Calculated properties

glassy GeS2, reaction S-S + HCl → S-Cl + H-S of one molecule with one S-S bond, one selected 2.05 Å bond with a low TS, the attacked S bonded to 1 S and 1 Ge, the leaving S bonded to 1 S and 1 Ge at 100° to the bond by PBE0-D3(BJ) on r2SCAN+rVV10 geometries (remark: a learned potential made the glass; the highest of 2 saddles; the attacked bond doesn't fully break) => calculated band gap E_g at Γ for the transition structure 3.08 eV
Si28B24N54C8H10 model of amorphous SiBCN with 8 at.% hydrogen, reaction B-N + HBr → B-Br + H-N of one molecule with one B-N bond, at one 1.47 Å bond selected for low product energy, attacked B coordinated by 3 N, leaving N by 3 B, B–N–B angles of 96° and 118° to the breaking bond by PBE0-D3(BJ) on r2SCAN+rVV10 geometries (remark: the glass is a bond-switching model; this glass's gap and easiest reactions may be those of defects; the attacked bond doesn't fully break) => calculated band gap E_g at Γ for the transition structure 4.08 eV, calculated Γ-point electronic gap of the cell in the reaction's final state 4.08 eV
silicon (amorphous, hydrogenated, 10 at.% H, cell formula H12Si108), reaction Si-Si + CH3OH → Si-OCH3 + H-Si of one molecule with one Si-Si bond, attack on Si bonded to 4 Si at one representative 2.38 Å bond, displacing Si bonded to 4 Si at 96°, 110° and 131° to the breaking bond by PBE0-D3(BJ) on r2SCAN+rVV10 geometries (remark: a learned potential made the glass; the search may have missed a lower form) => calculated Γ-point electronic gap of the cell in the reaction's final state 2.25 eV
hydrogen-free silicon oxycarbide glass with 9 atomic percent carbon (simulated as Si42C10O64), reaction Si-C + HBr → Si-Br + H-C of one molecule with one Si-C bond, single typical site, bond length 1.85 Å, target Si coordination: 3 O and 1 C, leaving C coordination: 4 Si, angles to the bond at C: 106°, 114°, 122° by r2SCAN+rVV10 (remark: the glass is a bond-switching model; the highest of 3 saddles; a higher saddle may lie on the way; the search may have missed a lower form) => calculated band gap E_g at Γ for the transition structure 2.46 eV